tetragonal CdMg2O4Zn [P4/mmm], neutral interstitial fluorine atom, 32-atom supercell, elemental reference states by PBE+D3 (remark: doubtful: it includes the strain energy of another functional's geometry) => E_form 0.21 eV
orthorhombic As5Ga3In3P [Pmm2], neutral vacancy on the arsenic sublattice (site 2 of 3), 24-site supercell by PBEsol => calculated energy of the lowest unoccupied state relative to the highest occupied state 0.000 eV
PbSnS2 [Amm2] by r²SCAN => a 4.168 angstrom, unit cell dimension b 4.130 angstrom, c lattice constant 11.85 angstrom, density 6.348 g/cm^3, average nearest-neighbor distance 2.632 angstrom, closest atom–atom distance 2.529 angstrom [measured: PbSnS2 (teallite, Pnma): density 6.36 g/cm³ (measured on mineral)]
AlIn [P4/mmm] by PBEsol => mean atomic volume 21.2 Å^3/atom